Computed values

- clean Mo(110) surface, surface Mo atom (bonded to 10 Mo, and to 2 C and Ru of the adsorbate; 0.1 Å above the adsorbate-free surface's top heavy atom) beside intact adsorbed Ru(EtCp)2, adsorbed at an areal density of 0.89/nm²: PBEsol ΔSCF on r2SCAN+rVV10 geometries (remark: its lab check passed, but had no case like this; partly dissociated, with a bond stretched by over 18%) Mo 3d5/2 BE (vs. EF, one-point calibration to experiment) 228.11 eV, XPS chemical shift of Mo 3d5/2 from the substrate component 0.21 eV